crystal, symmetry, system, functional, calculated band gap E_g [eV], measured
RuIr₂Cu₂Al₄(100) slab, I4̄m2, 4.0 Å film, hybrid DFT (HSE06), 0.20, -
Ir2Cu3Al5, C2/m, -, optPBE-vdW, 0.00, -
Ag₂CrBr₆, R3̄, "nanosheet, 2 layers", DFT (r2SCAN), 0.00, -
Y₃Al₃In₂N₈, P2/m, -, DFT (r2SCAN), 2.38, -
Li2BaAs2, I4/mmm, "(100) surface, 11.2 Å film", HSE03, 0.63, -
HfZrCN, P3m1, -, AM05, 0.00, -
bismuth(III) phosphate(100) slab, Cmcm, 10.5 Å film, TM, 3.37, "bulk BiPO4 (phase not stated): optical gap = 4.2 eV (Tauc-type extrapolation, hydrothermal powder, UV-Vis diffuse reflectance)"
CsH₂N(010) slab, P2₁/m, 10.4 Å film, hybrid DFT (HSE06), 2.76, -